{"compound": "ordered GeS0.5Te0.5", "space_group": "Cm, #8", "system": "-2% biaxial strain in the (100) plane", "method": "PBEsol", "longest distance from Ge to its first shell of neighbours [Å]": 3.103, "strain normal to the (100) plane [%]": 2.218}
{"compound": "Mg2Y", "space_group": "P63/mmc", "method": "TPSS", "remark": "doubtful: it includes the strain energy of another functional's geometry", "formation energy [eV/atom]": 0.05}